Calculated properties

* beta-Ga$_2$O$_3$, arsenic at the gallium position, charge +1, spin 1/2, on the Ga site with 4 O at a mean 1.84 Å, about Cs symmetry, nucleus: As with 4 O at 1.77 to 1.92 Å, part of the defect and with the most spin: r2SCAN on HSE06 geometries (remark: this charge is never the stable one) quadrupole coupling eQVzz/h of ⁷⁵As -42.5 MHz, net spin on the atom (in its Voronoi cell) 0.317 electrons